Computed values

crystal & symmetry & method & remark & electronic density of states near the Fermi level (within about 0.2 eV) [states/eV per atom] \\
\hline
hexagonal manganese antimonide & P63/mmc, #194 & DFT-PBEsol & doubtful & 0.749 \\